Formula; Space group; Functional; Magnetic moment per atom [μB/atom]
Cu2Ge; P4/nmm; DFT-PBEsol; 0.00
MgZnSi2O6; R-3; r2SCAN+rVV10; 0.00
CaCuI3; C2/m; r2SCAN+rVV10; 0.00
cristobalite-like GeSe2; I-42d; r2SCAN+D4; 0.00
CuHgSeCl; No. 26; r2SCAN+D4; 0.00
SnAs (tin monoarsenide); No. 221; r2SCAN+rVV10; 0.00
molybdenum nickel germanide Mo5NiGe2; No. 140; DFT-PBEsol; 0.00
magnesium cadmium antimonide Mg2CdSb2; No. 156; DFT-r2SCAN; 0.00
LiBi; Pnma; r2SCAN+rVV10; 0.00
rubidium lead bromide Rb4PbBr6; No. 167; r2SCAN+rVV10; 0.00
V-Mo compound VMo11; No. 71; DFT-r2SCAN; 0.00
RbHCl2; No. 58; r2SCAN+rVV10; 0.00
Na3Li2IO6; No. 12; DFT-r2SCAN; 0.00
In2Te3 (indium sesquitelluride); No. 44; r2SCAN+rVV10; 0.00
strontium magnesium bismuth hydride SrMgBiH; No. 156; DFT-r2SCAN; 0.00
SnSb2Te3I2; R-3m; r2SCAN+rVV10; 0.00
Cu2BrCl; R-3m; DFT-r2SCAN; 0.00
Li2Sb; P-62c; DFT-r2SCAN; 0.00
KNaLi12S7; P-6; r2SCAN+rVV10; 0.00
yttrium zinc indium phosphide YZnIn6P8; No. 216; DFT-r2SCAN; 0.00
sodium indium telluride NaInTe2; No. 166; r2SCAN+rVV10; 0.00
Cu2ZnSnSe4 (copper zinc tin selenide); No. 25; r2SCAN+rVV10; 0.00
Ni-Be compound Ni4Be3; No. 123; DFT-r2SCAN; 0.00
yttrium iridium bromide Y2IrBr2; No. 194; vdW-DF3-opt2; 0.00